DFT results

Compound  Space group  Theory  Electronic DOS in a window of about ±0.2 eV centered on the Fermi energy [states/eV per atom]
Au2AgCu2In  P3m1  DFT (PBEsol)  0.292